Computed values

| Compound | Symmetry | System | Functional | Result |
|---|---|---|---|---|
| lead(II) oxide | - | 2D sheet, uniaxial ΔL/L_0 = -1.2% along the in-plane direction orthogonal to a shortest lattice vector | GLLB-SC | hole mass (harmonic mean over directions) 1.947 m_e |
| AlGa₂In₂P₅ | R3m, no. 160 | under biaxial strain of -3.6% in the (0001) plane | r2SCAN+rVV10 | electron effective mass 0.35 m_e |
| LiAlO2 | P41212 | - | GGA-PBE | hole mass (harmonic mean over directions) 2.551 m_e |
| Pb₃S₂Se | Cmmm, no. 65 | - | GGA-PBEsol | electron effective mass 0.16 m_e |